Calculated properties

Zr4Zn3AgIn4 in Imm2 by HSE06 (remark: doubtful: the cell and its end members may not have kept one structure) => ΔE_mix vs. P63/mmc ZrAgIn and P63/mmc ZrZnIn -3.913 meV atom⁻¹